| crystal | space group | functional | remark | spin polarisation of a current along its best direction [%] | largest altermagnetic splitting [eV] | mean altermagnetic splitting [eV] |
|---|---|---|---|---|---|---|
| ordered inverse spinel Mn2TiO4 | - | r²SCAN+U | not an altermagnet | 0.00 | 0.00 | 0.000 |
| triclinic Ni7(PO4)6 | P-1 | r²SCAN+U | not an altermagnet | 0.00 | 0.00 | 0.000 |
| B2 CoGa | - | r2SCAN meta-GGA | not an altermagnet | 0.00 | 0.00 | 0.000 |
| monoclinic K2Ni3F8 | C2/m | r²SCAN+U | not an altermagnet | 0.00 | 0.00 | 0.000 |
| tetragonal MnFe3Al4 | P4/mmm | r2SCAN meta-GGA | not an altermagnet | 0.00 | 0.00 | 0.000 |
| crednerite (CuMnO2) | - | r²SCAN+U | not an altermagnet | 0.00 | 0.00 | 0.000 |
| monoclinic Li5Cu2Fe5O12 | C2 | r²SCAN+U | not an altermagnet | 0.00 | 0.00 | 0.000 |
| VO2(B) | - | r²SCAN+U | not an altermagnet | 0.00 | 0.00 | 0.000 |
| cubic Fe2AlGe | Fm-3m | r2SCAN meta-GGA | not an altermagnet | 0.00 | 0.00 | 0.000 |
| cubic Fe13Si3 | Pm-3m | r2SCAN meta-GGA | not an altermagnet | 0.00 | 0.00 | 0.000 |
| orthorhombic Sr2CuO3 | Immm | r²SCAN+U | not an altermagnet | 0.00 | 0.00 | 0.000 |
| orthorhombic Co2FeO4 | Imma | r2SCAN meta-GGA | not an altermagnet | 0.00 | 0.00 | 0.000 |